Calculated properties

With rev-vdW-DF2, we obtain for N-N bond scission in adsorbed N2 to give 2 N* on Rh(100) (remark: not checked against measurements) a ΔE_r (each adsorbed species calculated separately) of -0.43 eV.

Calculations on vacancy-mediated migration of cadmium in ZrC [#225] (substitutional on the C site, paired with V_C) with RPBE on r2SCAN geometries (remark: not checked against measurements) yield an impurity–vacancy binding energy (positive if attractive) of 0.13 eV.

Calculations on a phosphorus-on-cadmium substitution in ordered Mg0.75Cd0.25Te [#215] (atomically ordered alloy) with r2SCAN+rVV10 yield a closest phosphorus–magnesium distance, charge state -1 of 2.48 Å, a displacement of P from the lattice site in charge state -1 of 2.75 Å, a closest phosphorus–magnesium distance, charge state -2 of 2.47 Å, a displacement of P from the lattice site in charge state -2 of 2.59 Å, a closest phosphorus–magnesium distance, charge state -3 of 2.41 Å and a displacement of P from the lattice site in charge state -3 of 2.43 Å.

Calculations on the ligand transfer F* + TiCl4 → Cl* + TiFCl3, which hands Cl to a top Y atom (originally bonded to 3 O and 3 F) on fluorinated bixbyite Y2O3(111), with 3.1 F per nm² (1.94 nm² cell) with rev-vdW-DF2//r2SCAN+rVV10 (remark: r2SCAN+rVV10 missed its lab check on barriers; the products lie above the transition state; the saddle covers only part of the step) yield a TS energy relative to separated reactants of -1.08 eV.

With ωB97M-V//r2SCAN+rVV10, we obtain for the etch step *Ga + *AsH + HF(g) + NH3(g) → *Ga-F + *AsH-H + NH3(g) (HF splitting its H-F bond over Ga and AsH, with NH3 as the proton's relay) on GaAs(100) (2×2) with As-dimer termination, one H on each dimer (1.28 nm² supercell) (remark: not checked against measurements; a higher saddle may lie on the way; a lower path may exist; the saddle covers only a later part of the step) an intrinsic activation energy (relative to the adsorbed reactant) of 1.11 eV and a TS energy relative to separated reactants of 0.07 eV.

With PBEsol ΔSCF on HSE06 geometries, we obtain for an O atom (bonded to 3 Zr at 1.97 to 2.60 Å; 1.5 Å from the defect's centre; 2.1 Å into the amorphous ZrO2 from the interface) at an O vacancy (charge 0; 2.8 Å into the amorphous ZrO2 from the interface) in a stack of a-ZrO2/a-SiO2 stack (remark: atoms' shifts narrowly missed their lab check; one small model of the interface; includes a wider rearrangement of the stack; atoms move off their sites) an O 1s BE shift (reference: mean peak position inside the amorphous ZrO2, defect absent) of -0.39 eV, an initial-state term of the O 1s XPS chemical shift, measured from the mean peak position within the amorphous ZrO2 layer of the model without the defect of -0.32 eV and a screening contribution to the O 1s binding-energy shift with respect to the average inside the a-ZrO2 without the defect of -0.07 eV.

With RPBE on r2SCAN+rVV10 geometries, we obtain for single Cd adatom on a free-standing pristine 1T-PtS2 monolayer (remark: not checked against measurements; the highest hop lies on one face, not in the crossing) a permeation barrier across the sheet, referenced to the landing site of 2.84 eV.

Calculations on a shorted capacitor of polar (Pca21) Hf0.5Zr0.5O2 (001) on Ti-ended TiN(111) and under Ta(110) (8 cation planes thick, ordered alloy, rock-salt TiN and bcc Ta strained to fit the film, abrupt single-domain model, polarization counted from cubic fluorite, polarized away from the top interface) with r2SCAN+rVV10 (remark: the same calculation in HSE06 missed its lab check; the film became distorted at an interface) yield an electron Schottky barrier height with polarization pointing away from the interface of 1.05 eV, an electron barrier height for polarization directed toward the interface of 0.40 eV, a Schottky barrier for holes Φ_Bp (P away from the contact) of 3.53 eV and a hole barrier height for polarization directed toward the interface of 4.18 eV.

With r2SCAN+rVV10, we obtain for the reaction SiH4(g) + NH2* → NH(SiH3)* + H2(g) (exchange with a surface group; the two bonds swap partners) at a surface Al atom on otherwise clean AlN(10-10) (a neighbouring N bears H, 1.23 nm² cell) a ZPE contribution to the adsorption energy of the precursor state before reaction of 0.15 eV.

Calculations on the saddle point on the gas-phase silylation path Sn(N(CH3)2)4 + Si2H6 → Sn(N(CH3)2)3(SiH3) + SiH3N(CH3)2 (singlet-state reaction) with ωB97X-D3(BJ) yield a length of the developing silicon–nitrogen bond of 1.91 Å and a Mayer bond order of the forming Si-N bond of 0.66.

Calculations on defect complex V_O + 2 H near the heterointerface of an amorphous HfO2 film on amorphous SiO2 (2.7 Å deep in a-HfO2, measured from interface 1) with HISS (remark: one site in one model; not checked against measurements) yield an E_bind(2 H) referenced to free atoms, positive for binding, q = +1 for both initial and final states of 4.22 eV, an E_bind(2 H) referenced to free atoms, positive for binding, q = 0 for both initial and final states of 5.96 eV and an E_b relative to 2 free H atoms (positive if bound), E_F at the CBM of a-HfO2 of 7.58 eV.

With PBEsol ΔSCF on r2SCAN+rVV10 geometries, we obtain for a Cl atom (in Cl5Si2; bonded to Si, and to Al of the surface) of reacted Si2Cl6 (split into Cl5Si2 (on Al) and Cl (on Al)) on bare Al(111) slab (surface coverage 0.91 nm⁻²) (remark: its lab check passed, but had no case like this; other products may be lower) an E_B(Cl 2p3/2) (E_F = 0, calibrated to one experimental line) of 199.41 eV.

Calculations on InSb (F-43m) at a substitutional Si doping level of 2.3×10²⁰ cm⁻³ (In-site dopant fraction x = 1.56%) (periodic doping with neutral atoms, cell held at the pristine r2SCAN+rVV10 size and shape) with r2SCAN meta-GGA (remark: the same calculation in HSE06 missed its lab check) yield a [m_opt(SOC) − m_opt(no SOC)]/m_opt(no SOC) for the rigid-band pristine host with the same number of electrons of 0.0 %.

With r2SCAN meta-GGA, we obtain for Se on O's site in beta-Ga2O3 [C2/m] (on the O site with 4 Ga neighbours at a mean 2.01 Å, net spin 1 μB at charge +5 and 0 μB at charge +4) (remark: it has rearranged away from the named sites; one charge is never the lowest (negative U); an unsure charge correction; one charge would lose its carrier to a band; the host also self-traps holes; from an extrapolated curve; such barriers missed their lab check, and real ones can be far lower) a Marcus hole-capture barrier, q = +4 of 0.41 eV.

With LAK on r2SCAN geometries, we obtain for an H on metal at an O vacancy holding two H (charge +2) in amorphous InGaZnO_x (In/Ga/Zn molar ratio 4/1/1) (remark: such values missed their lab check, which had only other elements; a learned potential made the glass; some sites aren't minima in HSE06; some sites include a lasting rearrangement of the glass) a mean magnitude of the ²H quadrupolar coupling constant C_Q over 7 sites of 0.031 MHz, a min. absolute ²H QCC (C_Q, 7 sites) of 0.018 MHz, an unsigned quadrupolar coupling C_Q of the ²H nucleus, greatest value among 7 sites of 0.052 MHz, a ²H C_Q magnitude std. dev. (1σ, 7 sites) of 0.011 MHz, an average absolute quadrupolar coupling constant C_Q of H-2, 3 sites bonded to 2 In of 0.035 MHz and an average absolute quadrupolar coupling constant C_Q of H-2, 3 sites bonded to 3 In of 0.030 MHz.

Calculations on the aqueous oxidation of the Si-As bond of SiH2(OH)-AsH2 (a cluster model of arsenic-doped silicon) by peracetic acid with HF (3 further explicit waters, etchant at 1 mol/L, its parts already together, multistep oxidation) with ωB97M-V/SMD//B3LYP-D4 (remark: this method missed its lab check) yield an electronic energy of the pre-reaction complex with respect to the separated reactants of -35.9 kJ mol⁻¹, a ΔE_el(separated reactants → TS1, Si–O formation + H transfer) of 13.0 kJ mol⁻¹, an adduct-intermediate electronic energy measured from the reactants at infinite separation of 7.4 kJ mol⁻¹, an electronic energy of the second transition state relative to the separated reactants (As-O forms, Si-As breaks, O-O breaks and 2 H transfers) of 30.0 kJ/mol and an electronic energy of the post-reaction complex with respect to the separated reactants of -446.3 kJ mol⁻¹.